Relaxed structures from a DFT study of Cr on Si's site at the perfect screw dislocation in Si (Fd-3m)

They can include metastable forms and reference structures, such as a clean host or a free molecule. Learned potentials proposed many of the starting structures, and made any amorphous part.

The defect in the dipole's cell (CrSi575, charge +2, net moment 4 μB), relaxed in r2SCAN:
576
Lattice="20.3435 -18.8596 1.9249 19.8426 18.8596 -1.9245 0 0 15.3992" pbc="T T T"
Si 28.896 9.814 -0.952
Si 13.281 8.97 -0.704
Si 26.665 9.061 -0.737
Si 13.277 6.613 -0.633
Si 15.502 9.772 -0.557
Si 24.412 13.008 -0.576
Si 17.766 5.876 -0.469
Si 24.452 5.917 -0.542
Si 19.985 6.679 -0.459
Si 19.975 9.038 -0.499
Si 22.197 9.841 -0.541
Si 15.5 12.13 -0.521
Si 22.19 12.202 -0.484
Si 17.718 12.933 -0.444
Si 17.794 3.519 -0.328
Si 17.695 15.29 -0.303
Si 19.906 16.104 -0.284
Si 13.568 -0.451 0.045
Si 15.734 0.363 -0.034
Si 39.036 0.385 0.021
Si 19.835 18.457 -0.029
Si 5.59 0.442 0.085
Si 32.333 0.402 0.187
Si 24.664 -3.504 0.379
Si 13.503 -2.81 0.36
Si 29.016 0.378 0.407
Si 5.485 2.788 0.364
Si 34.551 3.514 0.431
Si 26.887 -2.705 0.516
Si 11.317 -3.699 0.647
Si 32.334 2.734 0.607
Si 7.717 3.513 0.61
Si 11.307 -6.018 0.723
Si 7.712 5.889 0.701
Si 29.156 -6.645 0.815
Si 30.026 6.666 0.855
Si 30.025 9.027 0.926
Si 9.055 -6.685 1.047
Si 9.926 6.659 1.043
Si 9.928 9.024 0.955
Si 31.355 -5.826 1.141
Si 27.786 5.952 1.145
Si 31.325 -3.423 1.177
Si 27.792 3.614 1.205
Si 12.157 9.785 1.169
Si 25.55 9.846 1.231
Si 12.203 2.678 1.345
Si 14.41 5.842 1.333
Si 25.546 12.212 1.299
Si 6.76 -2.663 1.381
Si 16.632 6.642 1.432
Si 23.332 6.7 1.392
Si 16.626 9.001 1.382
Si 23.323 9.061 1.366
Si 18.846 9.803 1.426
Si 14.377 12.917 1.392
Si 4.543 -3.487 1.505
Si 33.573 -2.786 1.538
Si 25.593 2.773 1.509
Si 14.424 3.484 1.485
Si 21.11 5.902 1.471
Si 18.837 12.161 1.474
Si 21.055 12.966 1.463
Si 10.282 -0.548 1.606
Si 18.922 2.736 1.627
Si 21.135 3.543 1.602
Si 21.025 15.322 1.613
Si 25.568 0.414 1.806
Si 33.544 -0.451 1.949
Si 16.785 -0.429 1.946
Si 23.385 -0.385 1.892
Si 2.184 0.415 1.915
Si 12.402 0.355 1.881
Si 18.994 0.383 1.891
Si 6.67 -0.338 2.032
Si 35.744 0.376 1.971
Si 19.152 -16.121 2.2
Si 21.365 -15.307 2.212
Si 21.292 -3.535 2.198
Si 16.835 -2.783 2.182
Si 23.505 -2.726 2.241
Si 21.349 -12.949 2.342
Si 19.099 -6.691 2.339
Si 21.318 -5.89 2.345
Si 14.621 -3.585 2.289
Si 35.67 2.72 2.302
Si 4.359 3.574 2.29
Si 16.897 -12.203 2.39
Si 23.568 -12.146 2.412
Si 16.886 -9.846 2.434
Si 23.572 -9.787 2.44
Si 19.107 -9.049 2.388
Si 14.634 -5.942 2.424
Si 14.675 -12.992 2.488
Si 25.801 -6.624 2.504
Si 10.152 -2.771 2.514
Si 12.417 -9.089 2.632
Si 25.791 -8.98 2.574
Si 12.418 -6.74 2.635
Si 28.059 -3.49 2.56
Si 31.165 3.527 2.613
Si 28.037 -5.857 2.689
Si 8.811 2.869 2.656
Si 31.159 5.881 2.726
Si 8.705 0.563 2.934
Si 28.831 0.568 2.879
Si 28.897 9.829 2.903
Si 7.935 -5.865 3.037
Si 11.059 5.85 3.033
Si 32.499 -6.715 3.069
Si 28.919 2.876 3.091
Si 26.675 6.698 3.128
Si 13.277 8.998 3.14
Si 26.669 9.061 3.129
Si 7.943 -3.496 3.158
Si 30.269 -2.751 3.185
Si 11.059 3.484 3.179
Si 13.283 6.635 3.216
Si 24.45 5.924 3.312
Si 19.972 9.033 3.348
Si 15.503 9.778 3.292
Si 22.194 9.834 3.305
Si 15.496 12.136 3.327
Si 24.408 12.997 3.262
Si 24.47 3.566 3.431
Si 17.759 5.868 3.378
Si 19.98 6.673 3.387
Si 22.186 12.194 3.363
Si 17.715 12.937 3.408
Si 34.706 -3.587 3.453
Si 3.391 -2.719 3.486
Si 15.565 2.699 3.466
Si 22.257 2.765 3.544
Si 17.783 3.51 3.517
Si 36.919 -2.784 3.563
Si 17.69 15.294 3.551
Si 19.9 16.105 3.572
Si 26.782 -0.342 3.718
Si 3.232 -0.378 3.832
Si 20.114 -0.401 3.837
Si 36.894 -0.432 3.838
Si 15.608 0.356 3.824
Si 22.307 0.412 3.799
Si 13.381 -0.456 3.927
Si 5.399 0.436 3.903
Si 32.519 0.368 3.948
Si 39.091 0.385 3.866
Si 19.833 18.455 3.861
Si 22.491 -16.094 4.113
Si 17.957 -3.564 4.121
Si 20.169 -2.754 4.094
Si 18.042 -15.336 4.162
Si 24.649 -3.486 4.226
Si 13.489 -2.801 4.209
Si 30.404 -0.554 4.172
Si 5.47 2.794 4.216
Si 18.017 -12.978 4.295
Si 24.689 -12.931 4.339
Si 20.235 -12.176 4.279
Si 20.229 -9.816 4.315
Si 15.761 -6.718 4.337
Si 22.447 -6.654 4.294
Si 17.979 -5.92 4.258
Si 26.869 -2.67 4.341
Si 34.529 3.499 4.283
Si 15.765 -9.075 4.375
Si 22.451 -9.015 4.352
Si 24.669 -5.849 4.387
Si 32.31 2.695 4.434
Si 13.549 -12.224 4.458
Si 26.911 -12.149 4.506
Si 13.545 -9.874 4.515
Si 26.914 -9.794 4.514
Si 11.257 -3.524 4.461
Si 7.655 3.684 4.496
Si 11.267 -5.898 4.559
Si 7.669 6.002 4.567
Si 29.153 -6.687 4.675
Si 30.022 6.672 4.708
Si 29.143 -9.045 4.756
Si 9.931 9.019 4.81
Si 30.022 9.03 4.776
Si 9.05 -6.667 4.904
Si 9.921 6.663 4.89
Si 31.403 -6.02 4.998
Si 27.801 5.907 5.026
Si 12.163 9.759 5.05
Si 31.415 -3.7 5.054
Si 27.805 3.543 5.107
Si 25.537 9.864 5.076
Si 25.533 12.221 5.15
Si 6.768 -2.695 5.202
Si 12.213 2.65 5.223
Si 14.408 5.835 5.182
Si 23.323 6.703 5.243
Si 16.626 8.999 5.231
Si 23.317 9.063 5.216
Si 4.548 -3.504 5.343
Si 14.432 3.471 5.34
Si 21.103 5.905 5.319
Si 16.632 6.638 5.283
Si 18.849 9.802 5.276
Si 18.84 12.162 5.324
Si 14.381 12.905 5.253
Si 21.061 12.968 5.313
Si 33.594 -2.813 5.391
Si 25.583 2.787 5.365
Si 21.126 3.548 5.448
Si 8.683 0.532 5.457
Si 18.913 2.737 5.473
Si 21.034 15.327 5.462
Si 25.664 0.438 5.633
Si 6.563 -0.372 5.739
Si 16.785 -0.431 5.749
Si 23.449 -0.373 5.738
Si 18.977 0.384 5.716
Si 33.664 -0.46 5.774
Si 2.193 0.412 5.823
Si 35.826 0.361 5.813
Si 12.3 0.325 5.875
Si 16.828 -2.782 6.023
Si 19.171 -16.122 6.05
Si 21.38 -15.314 6.062
Si 14.616 -3.588 6.135
Si 21.293 -3.528 6.051
Si 23.507 -2.717 6.096
Si 35.678 2.703 6.139
Si 4.356 3.572 6.148
Si 21.358 -12.956 6.193
Si 16.891 -12.206 6.242
Si 19.106 -9.048 6.241
Si 19.099 -6.69 6.193
Si 21.318 -5.886 6.198
Si 14.67 -13.004 6.346
Si 23.576 -12.155 6.263
Si 16.884 -9.848 6.287
Si 23.57 -9.798 6.29
Si 25.79 -6.656 6.347
Si 14.634 -5.943 6.266
Si 25.795 -9.017 6.418
Si 12.41 -6.723 6.439
Si 28.009 -3.513 6.377
Si 8.818 2.755 6.364
Si 12.411 -9.08 6.457
Si 28.014 -5.877 6.531
Si 10.162 -2.881 6.507
Si 31.129 3.489 6.459
Si 31.141 5.858 6.57
Si 30.36 -0.591 6.662
Si 10.264 -0.575 6.782
Si 28.893 9.823 6.753
Si 7.918 -5.862 6.895
Si 30.254 -2.901 6.896
Si 11.041 5.843 6.879
Si 32.511 -6.754 6.973
Si 7.914 -3.496 7.037
Si 28.904 2.783 7.035
Si 11.028 3.476 7.003
Si 26.654 6.736 6.954
Si 13.283 8.963 7.001
Si 26.657 9.082 6.965
Si 13.278 6.608 7.068
Si 15.503 9.768 7.145
Si 24.414 13.003 7.123
Si 17.767 5.876 7.231
Si 24.443 5.929 7.16
Si 19.987 6.678 7.242
Si 19.976 9.037 7.201
Si 22.199 9.839 7.159
Si 15.5 12.127 7.183
Si 22.19 12.2 7.216
Si 34.707 -3.6 7.312
Si 3.408 -2.723 7.331
Si 15.584 2.708 7.326
Si 24.456 3.573 7.285
Si 17.716 12.931 7.26
Si 36.914 -2.788 7.424
Si 22.244 2.769 7.39
Si 17.797 3.519 7.374
Si 17.69 15.289 7.405
Si 19.9 16.102 7.421
Si 32.372 0.31 7.632
Si 22.285 0.414 7.621
Si 3.361 -0.379 7.7
Si 13.573 -0.448 7.745
Si 20.082 -0.401 7.675
Si 26.631 -0.385 7.66
Si 36.862 -0.44 7.727
Si 15.74 0.365 7.667
Si 39.05 0.382 7.738
Si 19.822 18.453 7.695
Si 5.587 0.439 7.79
Si 20.158 -2.753 7.942
Si 28.734 0.557 7.872
Si 22.489 -16.093 7.977
Si 18.043 -15.339 8.006
Si 17.947 -3.561 7.968
Si 18.018 -12.983 8.141
Si 20.235 -12.18 8.124
Si 22.441 -6.664 8.143
Si 17.97 -5.919 8.109
Si 24.641 -3.508 8.074
Si 13.505 -2.807 8.061
Si 5.483 2.784 8.066
Si 34.52 3.47 8.113
Si 24.69 -12.932 8.2
Si 20.227 -9.822 8.163
Si 15.756 -9.078 8.226
Si 22.447 -9.022 8.2
Si 15.75 -6.719 8.189
Si 24.661 -5.867 8.232
Si 26.859 -2.705 8.205
Si 32.301 2.645 8.241
Si 13.53 -12.223 8.305
Si 11.318 -3.696 8.347
Si 7.715 3.509 8.312
Si 26.905 -12.134 8.405
Si 13.528 -9.859 8.361
Si 26.908 -9.785 8.391
Si 11.308 -6.015 8.425
Si 7.709 5.883 8.403
Si 29.144 -6.687 8.52
Si 29.143 -9.046 8.608
Si 30.021 6.673 8.557
Si 30.025 9.032 8.628
Si 9.055 -6.679 8.749
Si 9.924 6.65 8.746
Si 9.925 9.013 8.662
Si 31.369 -5.95 8.85
Si 31.363 -3.598 8.9
Si 27.759 3.69 8.925
Si 27.767 6.008 8.861
Si 12.159 9.76 8.886
Si 25.55 9.847 8.941
Si 12.204 2.679 9.046
Si 14.41 5.844 9.038
Si 25.546 12.213 9.004
Si 6.761 -2.664 9.081
Si 16.633 6.642 9.133
Si 23.331 6.703 9.1
Si 16.626 9 9.084
Si 23.322 9.063 9.069
Si 18.847 9.802 9.127
Si 14.372 12.909 9.098
Si 4.544 -3.49 9.205
Si 33.569 -2.822 9.24
Si 25.576 2.792 9.211
Si 14.425 3.485 9.188
Si 21.111 5.902 9.175
Si 18.838 12.16 9.176
Si 21.056 12.964 9.164
Si 10.284 -0.546 9.305
Si 18.924 2.737 9.332
Si 21.138 3.543 9.311
Si 21.026 15.32 9.314
Si 25.498 0.432 9.512
Si 33.444 -0.483 9.577
Si 23.335 -0.381 9.6
Si 2.175 0.411 9.629
Si 12.405 0.356 9.582
Si 18.998 0.385 9.603
Si 16.789 -0.427 9.652
Si 6.672 -0.339 9.734
Si 35.669 0.348 9.655
Si 19.155 -16.124 9.904
Si 21.365 -15.31 9.916
Si 21.284 -3.538 9.898
Si 16.836 -2.782 9.885
Si 23.493 -2.723 9.94
Si 21.348 -12.953 10.044
Si 19.094 -6.698 10.04
Si 21.312 -5.894 10.046
Si 14.622 -3.584 9.991
Si 35.644 2.696 9.991
Si 4.356 3.572 9.992
Si 16.883 -12.22 10.087
Si 23.565 -12.152 10.114
Si 16.879 -9.859 10.134
Si 23.565 -9.794 10.141
Si 19.101 -9.057 10.088
Si 14.635 -5.94 10.125
Si 14.66 -13.024 10.181
Si 25.787 -6.64 10.2
Si 28.022 -3.526 10.236
Si 10.153 -2.769 10.215
Si 12.417 -9.086 10.332
Si 25.783 -8.992 10.274
Si 12.419 -6.737 10.336
Si 28.779 0.571 10.322
Si 31.159 3.48 10.275
Si 28.018 -5.883 10.384
Si 8.811 2.869 10.357
Si 31.158 5.846 10.408
Si 8.708 0.563 10.635
Si 28.898 9.829 10.606
Si 7.935 -5.863 10.74
Si 11.059 5.85 10.737
Si 32.502 -6.749 10.8
Si 30.248 -2.862 10.806
Si 28.916 2.851 10.754
Si 26.67 9.065 10.845
Si 7.945 -3.494 10.86
Si 11.059 3.483 10.881
Si 13.283 6.635 10.925
Si 26.678 6.702 10.857
Si 13.276 8.998 10.858
Si 24.452 5.925 11.021
Si 19.973 9.032 11.05
Si 15.503 9.778 10.995
Si 22.194 9.834 11.009
Si 15.495 12.136 11.032
Si 24.409 12.997 10.966
Si 24.479 3.568 11.148
Si 17.76 5.868 11.08
Si 19.98 6.673 11.09
Si 22.188 12.194 11.064
Si 17.713 12.938 11.108
Si 34.692 -3.594 11.168
Si 3.392 -2.721 11.186
Si 15.567 2.699 11.168
Si 17.784 3.51 11.22
Si 36.902 -2.786 11.27
Si 22.265 2.765 11.255
Si 17.686 15.297 11.252
Si 19.897 16.106 11.271
Si 26.794 -0.338 11.362
Si 3.237 -0.38 11.535
Si 15.609 0.356 11.528
Si 22.321 0.414 11.532
Si 30.253 -0.657 11.558
Si 13.382 -0.456 11.629
Si 20.123 -0.399 11.556
Si 36.802 -0.436 11.554
Si 32.391 0.321 11.633
Si 5.402 0.436 11.604
Si 39.029 0.378 11.577
Si 19.82 18.457 11.551
Si 22.488 -16.096 11.817
Si 17.96 -3.565 11.823
Si 20.173 -2.753 11.799
Si 18.021 -15.351 11.858
Si 24.654 -3.481 11.916
Si 13.49 -2.801 11.91
Si 5.471 2.796 11.917
Si 18.006 -12.991 11.992
Si 24.687 -12.933 12.04
Si 20.227 -12.183 11.978
Si 20.225 -9.822 12.015
Si 15.76 -6.722 12.037
Si 22.447 -6.655 11.994
Si 17.979 -5.922 11.959
Si 26.873 -2.658 12.028
Si 34.506 3.476 11.974
Si 13.542 -12.239 12.148
Si 15.761 -9.081 12.074
Si 22.447 -9.016 12.053
Si 24.669 -5.845 12.085
Si 32.28 2.665 12.123
Si 26.909 -12.15 12.208
Si 13.543 -9.885 12.211
Si 26.911 -9.795 12.214
Si 11.257 -3.523 12.161
Si 7.656 3.686 12.197
Si 11.267 -5.897 12.259
Si 7.67 6.005 12.268
Si 29.145 -6.687 12.377
Si 30.032 6.65 12.398
Si 29.138 -9.043 12.458
Si 9.93 9.029 12.512
Si 30.025 9.015 12.471
Si 9.052 -6.666 12.606
Si 9.922 6.67 12.591
Si 31.386 -6.002 12.705
Si 27.826 5.854 12.731
Si 31.358 -3.677 12.768
Si 27.857 3.465 12.825
Si 12.156 9.787 12.758
Si 25.538 9.865 12.786
Si 6.77 -2.694 12.902
Si 12.213 2.649 12.923
Si 14.409 5.832 12.885
Si 23.324 6.702 12.948
Si 16.626 8.999 12.932
Si 23.318 9.062 12.919
Si 25.533 12.222 12.855
Si 4.55 -3.504 13.044
Si 14.432 3.469 13.041
Si 21.105 5.904 13.022
Si 16.631 6.638 12.983
Si 18.848 9.803 12.975
Si 18.841 12.163 13.022
Si 14.376 12.914 12.952
Si 21.061 12.969 13.011
Si 33.553 -2.828 13.099
Si 25.615 2.771 13.07
Si 8.686 0.533 13.155
Si 18.916 2.737 13.175
Si 21.13 3.547 13.154
Si 21.036 15.328 13.158
Si 6.568 -0.371 13.438
Si 18.98 0.383 13.425
Si 25.771 0.428 13.354
Si 33.474 -0.486 13.533
Si 16.787 -0.433 13.453
Si 23.522 -0.372 13.454
Si 2.186 0.414 13.516
Si 35.69 0.353 13.54
Si 12.298 0.324 13.575
Si 19.152 -16.127 13.749
Si 16.829 -2.784 13.724
Si 21.368 -15.318 13.761
Si 14.617 -3.59 13.835
Si 21.307 -3.525 13.752
Si 23.528 -2.717 13.8
Si 35.647 2.704 13.844
Si 4.356 3.577 13.846
Si 21.354 -12.957 13.892
Si 16.88 -12.217 13.939
Si 19.102 -9.051 13.94
Si 19.101 -6.691 13.893
Si 21.322 -5.885 13.899
Si 14.657 -13.021 14.039
Si 23.574 -12.152 13.962
Si 16.88 -9.855 13.986
Si 23.574 -9.791 13.989
Si 25.806 -6.633 14.045
Si 14.634 -5.946 13.965
Cr 30.591 -0.212 14.004
Si 25.801 -9.001 14.117
Si 12.409 -6.728 14.137
Si 28.045 -3.452 14.06
Si 8.82 2.756 14.063
Si 12.412 -9.086 14.153
Si 28.029 -5.829 14.228
Si 10.162 -2.881 14.207
Si 31.157 3.482 14.173
Si 31.15 5.854 14.267
Si 30.235 -2.612 14.52
Si 10.263 -0.575 14.482
Si 7.919 -5.861 14.596
Si 11.042 5.846 14.578
Si 26.671 6.706 14.648
Si 32.494 -6.714 14.686
Si 7.914 -3.496 14.737
Si 28.989 2.635 14.744
Si 11.028 3.478 14.702
Si 34.699 -3.591 15.014
Si 3.41 -2.72 15.028
Si 15.583 2.705 15.024
Si 24.473 3.558 14.984
Si 36.908 -2.785 15.122
Si 22.257 2.763 15.09
Si 22.318 0.408 15.32
Si 3.365 -0.375 15.39
Si 20.103 -0.401 15.374
Si 26.814 -0.379 15.396
Si 36.839 -0.434 15.408
Si 20.166 -2.753 15.641
Si 22.487 -16.09 15.674
Si 18.025 -15.348 15.704
Si 17.952 -3.56 15.667
Si 18.009 -12.988 15.839
Si 20.229 -12.183 15.822
Si 22.449 -6.661 15.843
Si 17.972 -5.918 15.808
Si 24.693 -12.925 15.898
Si 20.227 -9.823 15.862
Si 15.758 -9.077 15.925
Si 22.449 -9.02 15.899
Si 15.751 -6.719 15.887
Si 24.671 -5.862 15.933
Si 13.536 -12.224 16.003
Si 26.908 -12.121 16.103
Si 13.529 -9.86 16.058
Si 26.917 -9.767 16.089
Si 29.151 -9.014 16.306
